DFT results

B6 Sb1 [No. 166]
functional: PET-MAD-S 1.6+D3(BJ) (machine-learned potential)
elastic stiffness constant C44: 132.6 GPa
VRH Poisson's ratio: 0.182
aggregate compressional wave velocity V_P: 9.236 km/s
transverse sound velocity v_t of the polycrystalline aggregate: 5.757 km/s
θ_D from elastic constants: 872.5 K